First-principles data

## wurtzite AlN (P63mc), O on N's site next to Ti on Al's site, charge -1, spin 3/2, about C1 symmetry, nucleus: Al with 1 O at 1.80 Å and 3 N at 1.86 to 1.88 Å, 3.21 Å from the atom with the most spin
PBEsol on HSE06 geometries results
²⁷Al quadrupolar coupling constant: 6.78 MHz
integrated spin magnetization in the atom's Voronoi volume: 0.016 electrons